First-principles data

When LiAlS2 in P-4m2 is calculated with GAM (remark: without LO-TO splitting), the highest Γ-point phonon frequency is 474 cm-1. We ran LDA on Cs2SnCl4Br2 in C2/m and found that its volume per atom is 29.4 A^3/atom. We ran DD-PBE0 on KAgF2 in P63/mmc (+3% biaxial strain in the (11-20) plane, other dimensions held) and found that its theoretical minimum direct energy gap is 6.463 eV. When CsRb2NbSe3Te in Cm is calculated with r²SCAN (remark: doubtful: the cell and its end members may not have kept one structure), the Rb3NbSe3Te–Cs3NbSe3Te mixing energy (R3m endmembers as reference) is -2.491 meV per atom. When B4N2AsP in Pm is calculated with PBEsol, the bulk modulus is 215 GPa. When NbBTe in R-3m is calculated with r2SCAN+D3(BJ), the volume per atom is 16.8 A^3/atom. We ran HSE06 on Ga4NSb3 in Pmm2 (remark: without LO-TO splitting) and found that its highest Γ-point phonon frequency is 553 cm-1. When Ta2V3Fe in R-3m is calculated with HSE06, the DOS within ~0.2 eV of EF is 0.498 states/eV per atom, the Hill shear modulus is 98.65 GPa, the modulus of elasticity (Hill average) is 260.4 GPa, the elastic stiffness coefficient c11 is 353.9 GPa, the elastic stiffness coefficient c12 is 162.6 GPa and the elastic stiffness coefficient c13 is 187.6 GPa. When Ta3Co2Cu in P-3m1 is calculated with PET-OMat-S (machine-learned potential) (remark: without LO-TO splitting), the highest Γ-point phonon frequency is 229 cm-1. When Ga3AlPSb3 in Amm2 (cell parameters taken from Ga3AlPAs3) is calculated with PET-OMat-S (machine-learned potential), the wavenumber of the lowest-lying optical phonon at the Brillouin zone centre (negative if imaginary) is -42.18 cm-1. We ran r²SCAN on HfVW2 in F-43m and found that its theoretical E_gap is 0.00 eV. We ran PET-OMat-S+D3(BJ) (machine-learned potential) on PtSe2Cl6 in P-1 and found that its wavenumber of the lowest-lying optical phonon at the Brillouin zone centre (negative if imaginary) is 38.07 cm-1. We ran r²SCAN on MgC2 in C2/m and found that its theoretical E_gap is 2.79 eV. When high-temperature hexagonal BaAl2O4 (uniaxially strained by +1.5% along [1-100]) is calculated with PBEsol, the theoretical minimum direct energy gap is 4.101 eV. Experiment gives unstrained BaAl2O4 (P63) a band gap of 5.8 eV (approximate). When η-AuSn4 in Ccce is calculated with optB88-vdW, the DOS within ~0.2 eV of EF is 0.494 states/eV per atom. When Sn4As7N in R3 is calculated with PET-OMat-S (machine-learned potential), the wavenumber of the lowest-lying optical phonon at the Brillouin zone centre (negative if imaginary) is 25.86 cm-1. When TaRh2 in Cmmm (-0.8% biaxial strain in the (001) plane) is calculated with HSEsol+SOC, the volume per atom is 14.3 A^3/atom. We ran rVV10 on Hf2ZrSe4Te2 in P3m1 and found that its volume per atom is 27.7 A^3/atom. We ran PBEsol on RbKAs2F8 in C2 and found that its S-wave velocity of the polycrystalline material is 1.323 km s⁻¹ and its Debye temperature derived from elastic moduli is 168.3 K. We ran r2SCAN+D3(BJ) on Bi4S4ICl3 in P3m1 and found that its formation energy per atom is -0.76 eV atom⁻¹. When Ba3Sr2N2S2 in Cm is calculated with r²SCAN, the ω_max(Γ) of the simulation cell is 350.1 cm-1 and the Sr5N2S2–Ba5N2S2 mixing energy (C2/m endmembers as reference) is 16.35 meV per atom. We ran AM05 on IrPt3 in Pmmm and found that its DOS within ~0.2 eV of EF is 1.561 states/eV per atom and its mean magnitude of the group velocity on the Fermi surface is 3.232 10⁵ m/s. When V2Cr3 in I4/mmm ((110) biaxial strain, ε = +0.5%) is calculated with MS0, the volume per atom is 11.9 A^3/atom. We ran HSE06 on GePb2Si2C4Sn in P1 (uniaxially strained by +1% along [001]) and found that its volume per atom is 16.1 A^3/atom. When K2LiInF6 in Fm-3m is calculated with PET-MAD-S 1.6 (machine-learned potential), the volume per atom is 13.8 A^3/atom. We ran PBEsol on WCoPt in Imm2 and found that its DOS within ~0.2 eV of EF is 0.782 states/eV per atom and its mean magnitude of the group velocity on the Fermi surface is 3.983 10⁵ m/s. When NaMgBO3 in P-1 is calculated with PBEsol, the bulk modulus is 88 GPa. We ran r²SCAN on BaSr2ZrAl2O9 in P-3m1 ((0001) biaxial strain, ε = -0.5%) and found that its wavenumber of the lowest-lying optical phonon at the Brillouin zone centre (negative if imaginary) is 109.0 cm-1. We ran LDA on CaInGe in P6_3/mmc and found that its DOS within ~0.2 eV of EF is 0.413 states/eV per atom. We ran HSE06+D3 on C4BiSbO6 in Cm and found that its mean bond length at the Bi site for 5-fold coordination is 2.266 Å and its mean bond length at the Sb site for 5-fold coordination is 2.217 Å. We ran HISS on K2CuF2Br2 in C2/m (remark: doubtful) and found that its average electron effective mass is 2.77 m0. We ran HSE06 on ZrMo2SiC4 in P3m1 and found that its DOS within ~0.2 eV of EF is 0.244 states/eV per atom.